Calculated properties

| formula | symmetry | functional | result |
|---|---|---|---|
| C₁₆H₁₄OS | Pc | r2SCAN+rVV10 shifted to the HSE06 gap | n_∞ 1.84; high-frequency relative permittivity 3.39; optical constant n at 589 nm 1.90; zero-frequency electronic birefringence Δn(0) 0.340; birefringence at 589 nm 0.391; V-number 19 |
| Pb₂SCl₂ | P3̄m1 | r2SCAN shifted to the HSE06 gap with spin–orbit coupling | n_∞ 2.63; high-frequency relative permittivity 6.90; optical constant n at 589 nm 2.95; zero-frequency electronic birefringence Δn(0) 0.158; birefringence at 589 nm 0.240; optical absorption edge at 1 μm⁻¹ (direct transitions only) 1.94 eV |
| CaPb₂S₃ | Immm | r2SCAN shifted to the HSE06 gap with spin–orbit coupling | n_∞ 3.22; high-frequency relative permittivity 10.4; optical constant n at 589 nm 3.71; zero-frequency electronic birefringence Δn(0) 0.386; birefringence at 589 nm 0.400; optical absorption edge at 1 μm⁻¹ (direct transitions only) 1.32 eV |
| K2Mg2PoO6 | C2/m | r2SCAN shifted to the HSE06 gap | n_∞ 1.80; high-frequency relative permittivity 3.23; optical constant n at 589 nm 1.85; zero-frequency electronic birefringence Δn(0) 0.088; birefringence at 589 nm 0.102; V-number 21 |